CdSrAsI (R-3m), 2D sheet, 2 layers by optB88-vdW => hole effective mass (harmonic mean over directions) 0.222 m_e
NaGeBiTe3 (P3m1), (11-20)-oriented surface, 8.6 Å film by PBEsol => CBM depth below vacuum 3.70 eV
Y3NO3 (R-3m), V_{Y}^0 defect (next to 2 N and 4 O), 28-atom cell by r2SCAN (remark: doubtful: the moment doesn't fit the electron count, so bands are partly filled on this k-mesh) => net spin magnetic moment per cell 2.472 μ_B, max. atomic spin moment ms 0.722 μ_B
Ga2ZnBa8 (C2/m) by PET-MAD-S 1.6 (machine-learned potential) => Hill shear modulus 7.30 GPa, VRH Young's modulus 18.44 GPa, Poisson's ratio (Hill) 0.262, longitudinal sound speed in the polycrystalline material 2.237 km s⁻¹, polycrystalline transverse sound velocity 1.270 km s⁻¹, Debye temperature derived from elastic moduli 119.6 K
CuCo5Ti4 (P4/mmm) by r2SCAN => electronic density of states near the Fermi level (within about 0.2 eV) 0.831 states/eV per atom
FeSc2Si2 (C2/m), (010)-oriented surface, 7.9 Å film by r2SCAN => mean distance to the closest neighbouring atom 2.483 angstrom, distance between the top and bottom atomic planes of the slab 6.198 angstrom, minimum interatomic distance 2.309 angstrom
BiSBr (P21/m), neutral S vacancy, 24-atom cell, from the pure elements by HSE06+D3(BJ) (remark: doubtful: it includes the strain energy of another functional's geometry) => ΔEf 1.84 eV
AlInPt2Mg4 (P-6m2), (11-20)-oriented surface, 4.5 Å film by PBEsol => surface energy 1.05 J/m²
TiHfN (P3m1) by HISS => electronic density of states near the Fermi level (within about 0.4 eV) 0.507 states/eV per atom
Cd3ZnSeTe3 (Pmm2), Ga substituting for Cd (next to 1 Se and 3 Te), 1 in 12 by HSE06 (remark: doubtful: the moment doesn't fit the electron count, so bands are partly filled on this k-mesh) => computed largest Eg near the Fermi energy 1.076 eV, computed energy separation between the highest filled and lowest empty states 0.000 eV, net spin magnetic moment per cell 0.750 μ_B, max. atomic spin moment ms 0.176 μ_B
ThNa2F6 (P-31m), (11-20)-oriented surface, 8.4 Å film by r²SCAN+D3(BJ)-ATM+SOC => surface energy 0.59 J/m²
ordered Ge0.4375Si0.5625 (Cm) by PBEsol => computed largest Eg near the Fermi energy 0.391 eV, computed energy separation between the highest filled and lowest empty states 0.391 eV
CuCaAs (P31m), V_{As}^0 defect (next to 6 Ca and 3 Cu), 27-atom cell, from the pure elements by PBEsol => ΔEf 3.39 eV
InBiS (C2/m), sheet, 3 layers by r²SCAN+D3(BJ)+SOC => computed minimum direct energy gap 0.572 eV
ZnAgLaSr (Pm) by PET-MAD-S 1.6 (machine-learned potential) (remark: doubtful: it relaxed to a cell whose proportions differ from the given one's by over 8%) => atomic volume 29.2 Å³ per atom
FeLa2MgO6 (R-3), V_{Fe}^0 defect, 40-atom cell by r2SCAN (remark: doubtful) => electronic density of states near the Fermi level (within about 0.4 eV) 0.276 states/eV per atom, spin polarization near the Fermi level 28.52 %, net spin magnetic moment per cell 8.001 μ_B, max. atomic spin moment ms 2.478 μ_B
Ni6Sc2Si, (100)-oriented slab, about 8 Å thick (on the ordered crystal's own axes), with Co for the outermost Ni by GAM => total magnetic moment per atom 0.40 μB/atom
MoW4Nb (C2/m), (100)-oriented surface, 15.5 Å film by PET-OMAD-S (machine-learned potential) => surface energy 3.56 J/m²
Sc3AsSe2 (C2/m) by AM05 => electronic density of states near the Fermi level (within about 0.4 eV) 0.502 states/eV per atom
ZrW2O8 (Pmn21), La substituting for Zr, 1 in 4 by r2SCAN => substitution energy 2.96 eV
InSb2Se (P-1) by BLYP (remark: doubtful: it includes the strain energy of another functional's geometry) => formation energy per atom -0.14 eV/atom
SnIn2Pd4Ca (R-3m), Ge_{Sn} defect, 25% Ge by PBEsol => electronic density of states near the Fermi level (within about 0.4 eV) 0.364 states/eV per atom
ordered Sn0.1875Si0.3125Ge0.5 (R3m) by r²SCAN+SOC (remark: doubtful: it includes the strain energy of another functional's geometry) => formation energy per atom 0.08 eV/atom
Sn2MgNa6 (C2/m) by PBEsol => Debye temperature derived from elastic moduli 201.4 K